First-principles data

| Formula | Space group | Method | Result |
|---|---|---|---|
| Sr₆Ag₅Zn | #65 | r2SCAN meta-GGA | elastic stiffness constant C44 15.5 GPa; elastic stiffness constant C55 15.7 GPa; elastic stiffness constant C66 13.4 GPa |
| Zr₂MoIn | #123 | r2SCAN meta-GGA | elastic stiffness constant C11 208 GPa; elastic stiffness constant C12 90.6 GPa; elastic stiffness constant C13 92.9 GPa; elastic stiffness constant C33 150 GPa; elastic stiffness constant C44 44.6 GPa; elastic stiffness constant C66 56.6 GPa |
| MgNbZn₆ | #123 | r2SCAN meta-GGA | elastic stiffness constant C11 143 GPa; elastic stiffness constant C12 55.5 GPa; elastic stiffness constant C13 90.8 GPa; elastic stiffness constant C33 107 GPa; elastic stiffness constant C44 60.6 GPa; elastic stiffness constant C66 70.6 GPa |
| Nb₂PtSe₄S₂ | #12 | r2SCAN+rVV10 | elastic stiffness constant C46 -4.7 GPa |
| WFeSi | F-43m | r2SCAN meta-GGA | elastic stiffness constant C11 425 GPa; elastic stiffness constant C12 165 GPa; elastic stiffness constant C44 141 GPa |
| Mg₂TiO₄ | #55 | r2SCAN meta-GGA | elastic stiffness constant C11 333 GPa; elastic stiffness constant C12 76.4 GPa; elastic stiffness constant C13 43.3 GPa; elastic stiffness constant C22 281 GPa; elastic stiffness constant C23 102 GPa; elastic stiffness constant C33 388 GPa |
| Hf₂ZrRu₃ | #123 | r2SCAN meta-GGA | elastic stiffness constant C11 392 GPa; elastic stiffness constant C12 109 GPa; elastic stiffness constant C13 109 GPa; elastic stiffness constant C33 393 GPa; elastic stiffness constant C44 81.0 GPa; elastic stiffness constant C66 81.8 GPa |
| Ag₂TeSeS₂ | #9 | r2SCAN+rVV10 | elastic stiffness constant C46 4.8 GPa |